First-principles data

Compound, Case, Method, Remark, Result
clean TiN(100), "reaction [C4H7O]* + Mo(CO)6 → [C4H7O]Mo(CO)5* + CO at a full inhibitor layer of butanal (bound by butanal → C4H7O* + ½ H2; 5.6 per nm²), less one molecule per cell,, lateral cell area: 1.78 nm²", rev-vdW-DF2//r²SCAN+rVV10, not checked against measurements, E(adsorbed products) − E(separated reactants) 1.70 eV; reaction energy from the separated reactants to the separated products 1.68 eV
bare Ru(0001), "reaction CoCp2 → C10H9Co* + H* (by C-H scission; CoCp2 = bis(cyclopentadienyl)cobalt) at a full inhibitor layer of acetic acid (bound by AcOH → C2H3O2* + ½ H2; 7.6 per nm²), less one molecule per cell,, 1.57 nm² cell", r²SCAN+rVV10, not checked against measurements, "transition-state energy relative to the separated reactants 1.52 eV; Ea from the adsorbed state 1.96 eV; transition-state energy difference between the inhibited and uninhibited surfaces (inhibited − uninhibited, each at its best site) 3.13 eV; E(adsorbed products) − E(separated reactants) 1.38 eV"
"hydroxylated monoclinic HfO2(-111), with 2.3 terminal OH and 2.3 bridging OH per nm²", "reaction O-[C3H9Si]* + HfCl4 → O-HfCl3* + [C3H9Si]Cl at a full inhibitor layer of (dimethylamino)trimethylsilane (bound by SiMe3(NMe2) + H* → SiC3H9* + C2H7N; 3.1 per nm²), 1.31 nm² cell, gas at 10 Pa", transition-state theory on optB88-vdW//r²SCAN+rVV10, not checked against measurements; a higher saddle may lie on the way; with estimated vibrations, "Arrhenius activation energy referenced to the adsorbed state at 250 °C 2.61 eV; log10(k/s⁻¹) from the adsorbed state at 250 °C -14.0; base-10 logarithm of the reactive sticking coefficient, 250 °C -27.4"
non-crystalline SiO2 with 4.1 surface OH groups per square nanometer, "MoO2Cl2 adsorbed on a full inhibitor layer of (dimethylamino)dimethyl(3,3,3-trifluoropropyl)silane (bound by SiMe2(C2H4CF3)(NMe2) + H* → SiC5H10F3* + C2H7N; 2.1 per nm²), less one molecule per cell,, lateral cell area: 1.45 nm²", ωB97M-V//r²SCAN+rVV10, not checked against measurements; one patch of a glass that a learned potential made; the slab has a lower form, molecular adsorption energy (negative if bound) -0.79 eV
bare W(110), "H2O adsorbed on a full inhibitor layer of N,N-dimethylaniline (bound by PhNMe2 → C8H10N* + ½ H2; 2.0 per nm²), 1.48 nm² cell", transition-state theory on rev-vdW-DF2//r²SCAN+rVV10, r2SCAN+rVV10 missed its lab check on layers' densities and losses, activation energy of non-dissociative desorption at 250 °C (Arrhenius) 0.13 eV; log10 of the molecular desorption rate constant in s⁻¹ at 150 °C 12.2; log10 of the molecular desorption rate constant in s⁻¹ at 250 °C 12.5; log10 of the molecular desorption rate constant in s⁻¹ at 350 °C 12.7; log10 of the molecular desorption rate constant in s⁻¹ at 450 °C 12.8
"amorphous MoO3 with 4.1 OH·nm⁻² representing the native oxide on molybdenum, following the surface reaction O-H* + MoOF4 → O-MoOF3* + HF", "reaction MoOF3* + H2 → MoHF3(OH)*, lateral cell area: 1.46 nm²", r²SCAN+rVV10, not checked against measurements; one patch of a glass that a learned potential made; the precursor's own reaction is doubtful, E(adsorbed products) − E(separated reactants) 0.94 eV
"disordered RuO2/Ru(0001) with 3.8 OH nm⁻², a stand-in for ruthenium's native oxide", "reaction O-H* + MoO2Br2 → O-MoOBr2(OH)*, lateral cell area: 1.57 nm²", rev-vdW-DF2//r²SCAN+rVV10, r2SCAN+rVV10 missed its lab check on barriers; a structure isn't fully relaxed; includes a change of the surface's moments; its electronic state is in doubt; one patch of a glass that a learned potential made; other bonds change too; the adsorbed molecule has a nearly broken bond, Ea from the adsorbed state 0.90 eV
clean Cu(111), "reaction C4H9S* + H2 → Et2S + H* at a full inhibitor layer of diethyl sulfide (bound by Et2S → C4H9S* + ½ H2; 2.7 per nm²), lateral cell area: 1.48 nm²", RPBE//r²SCAN+rVV10, r2SCAN+rVV10 missed its lab check on layers' densities and losses; other bonds change too, reaction energy from the separated reactants to the separated products -1.73 eV; energy required to desorb the gaseous product -0.94 eV